| crystal | space group | method | result |
|---|---|---|---|
| InGa4P5 | I-4 | DFT-PBEsol | lowest q = 0 optical phonon frequency ν_opt (minus sign if imaginary) 95.53 cm-1; mean clamped-ion dielectric constant 10.83; orientation-averaged phonon thermal conductivity at 300 K 44.37 W/m-K; lattice thermal conductivity perpendicular to the c axis at 300 K 44.51 W/m-K; lattice thermal conductivity parallel to c (300 K) 44.07 W/m-K; Tr(κL)/3 at 300 K with zero isotopic mass variance 46.21 W/m-K |
| LuTi2Al4 | I4/mmm | DFT-PBEsol | E_form -0.41 eV atom⁻¹ |